Q: What does DFT-r2SCAN give for CuAgBi (P63mc) (on the lattice of CuInBi)?
A: The frequency of the lowest Γ-point optical mode (negative values denote imaginary frequencies) is 22.92 cm-1.